First-principles data

As4Be2GeSi (space group #82) / HSE / theoretical smallest direct gap 1.748 eV
Nb2Se6Sn (space group #12) / r²SCAN+rVV10 / density of states within about 0.2 eV of the Fermi level 0.476 states/eV per atom
Ba6N6ORe2 (space group #148), +0.8% isotropic strain within the (0001) plane / HSE / net moment 0.00 μB/atom
LaScPtPdZn4 (space group Amm2) / PET-OMat-S (machine-learned potential) / volume 18.8 Å³/atom